Computed values

| crystal | case | theory | remark | result |
|---|---|---|---|---|
| clean W(110) surface | reaction [C2H5S]* + HfCl4 → Cl* + [C2H5S]HfCl3* at a full inhibitor layer of diethyl sulfide (bound by Et2S → C2H5S* + C2H5*; 2.7 per nm²), 1.48 nm² periodic slab, gas held at 10 Pa | transition-state theory on optB88-vdW//r²SCAN+rVV10 | not checked against measurements; from a constrained structure, not a true saddle; the top may be a constrained point on the way into the layer; with estimated vibrations | base-10 logarithm of the unimolecular rate constant from the adsorbed state in s⁻¹ at 250 °C 8.1 |
| bare (100) face of TiN | reaction [C4H9S]* + AlHMe2 → Me* + [C4H9S]AlHMe (AlHMe2 = hydridodimethylaluminium) at a full inhibitor layer of butanethiol (bound by BuSH → C4H9S* + ½ H2; 5.6 per nm²), less one molecule per cell,, 1.78 nm² periodic slab, gas held at 10 Pa | transition-state theory on rev-vdW-DF2//r²SCAN+rVV10 | not checked against measurements; from a constrained structure, not a true saddle; other bonds change too; the products lie above the transition state; the reference layer relaxed to a lower form; the top may be a constrained point on the way into the layer; with estimated vibrations | base-10 logarithm of the unimolecular rate constant from the adsorbed state in s⁻¹ at 250 °C 0.4 |
| non-crystalline HfO₂ with 6.7 surface OH groups per square nanometer | reaction HfCl4 → HfCl3* + Cl* at a full inhibitor layer of 1,2,4-triazole (bound by triazole + OH* → C2H2N3* + H2O; 4.2 per nm²), 1.19 nm² periodic slab, gas held at 10 Pa | transition-state theory on ωB97M-V//r²SCAN+rVV10 | not checked against measurements; one patch of a glass that a learned potential made; with estimated vibrations | base-10 logarithm of the unimolecular rate constant from the adsorbed state in s⁻¹ at 250 °C -7.4 |
| bare Ru(0001) | reaction [C4H9S]* + HfCp2Me2 → Me* + [C4H9S]Hf(C5H5)2Me (HfCp2Me2 = bis(cyclopentadienyl)dimethylhafnium) at a full inhibitor layer of butanethiol (bound by BuSH → C4H9S* + ½ H2; 5.7 per nm²), less one molecule per cell,, 1.57 nm² cell, gas at 10 Pa | transition-state theory on optB88-vdW//r²SCAN+rVV10 | not checked against measurements; a higher saddle may lie on the way; from a constrained structure, not a true saddle; with estimated vibrations | base-10 logarithm of the unimolecular rate constant from the adsorbed state in s⁻¹ at 250 °C -17.9 |
| bare Cu(111) | reaction Ru(tmm)(CO)3 → Ru(CO)3* + tmm* (Ru(tmm)(CO)3 = tricarbonyl(trimethylenemethane)ruthenium) at a full inhibitor layer of p-toluidine (bound by toluidine → C7H8N* + ½ H2; 4.0 per nm²), 1.48 nm² cell, gas at 10 Pa | transition-state theory on rev-vdW-DF2//r²SCAN+rVV10 | not checked against measurements; a surface atom is drawn up, over an unknown barrier; from a constrained structure, not a true saddle; its electronic state is in doubt; with estimated vibrations | base-10 logarithm of the unimolecular rate constant from the adsorbed state in s⁻¹ at 250 °C -22.8 |
| bare Pt(111) | reaction [C4H7O]* + Ru(tmm)(CO)3 → [C4H7O]Ru(tmm)(CO)2* + CO (Ru(tmm)(CO)3 = tricarbonyl(trimethylenemethane)ruthenium) at a full inhibitor layer of butanal (bound by butanal → C4H7O* + ½ H2; 5.4 per nm²), 1.67 nm² cell, gas at 10 Pa | transition-state theory on optB88-vdW//r²SCAN+rVV10 | not checked against measurements; from a constrained structure, not a true saddle; the reference layer relaxed to a lower form; with estimated vibrations | base-10 logarithm of the unimolecular rate constant from the adsorbed state in s⁻¹ at 250 °C -30.0 |
| wurtzite CoO(0001) with 5.7 bridging OH per nm² (a model of cobalt's native oxide) | reaction [C4H9O3P]* + MoCl5 → Cl* + [C4H9O3P]MoCl4* at a full inhibitor layer of butylphosphonic acid (bound by BuPO3H2 → PC4H10O3* + H*; 2.8 per nm²), less one molecule per cell,, 1.40 nm² cell, gas at 10 Pa | transition-state theory on optB88-vdW//r²SCAN+rVV10 | not checked against measurements; a lower path may exist; from a constrained structure, not a true saddle; its electronic state is in doubt; the reference layer relaxed to a lower form; the top may be a constrained point on the way into the layer; this method nearly closes the oxide's gap; with estimated vibrations | base-10 logarithm of the unimolecular rate constant from the adsorbed state in s⁻¹ at 400 °C 4.7 |
| clean Rh(111) surface | reaction MoO2Cl2 → MoO2Cl* + Cl* at a full inhibitor layer of aniline (bound by aniline → C6H6N* + ½ H2; 3.0 per nm²), 0.99 nm² periodic slab, gas held at 10 Pa | transition-state theory on rev-vdW-DF2//r²SCAN+rVV10 | not checked against measurements; its electronic state is in doubt; r2SCAN+rVV10's magnetism here may be an artefact; with estimated vibrations | base-10 logarithm of the unimolecular rate constant from the adsorbed state in s⁻¹ at 400 °C 6.8 |